Task: estimate the HSE06 result for Zn2Pb3Te5 (space group I-4m2, No. 119).
Answer: theoretical band gap 0.71 eV

Task: estimate the HSE06 result for tetragonal MoGe2 (+0.8% axial strain in the [001] direction).
Answer: theoretical band gap 0.00 eV
Experimentally, unstrained MoGe2 (phase not stated) has a band gap of 0 eV (metallic, no gap).